Simulation summary

At the DFT (r2SCAN) level, monoclinic ordered Sr0.2Ca0.8O [C2/m] shows a highest polar LO phonon frequency of 553 cm^-1.
According to DFT (r2SCAN), orthorhombic MgGaRhO4 [Imma] has a highest polar LO phonon frequency of 739 cm^-1.